First-principles data

Pb₄Te₂SSe (space group Pmmm, #47) | SevenNet-0 (machine-learned potential) | volume: 32 Å^3/atom
Fe₉Y₂Gd (space group R3m, #160) | DFT (PBE) | volume: 15 Å^3/atom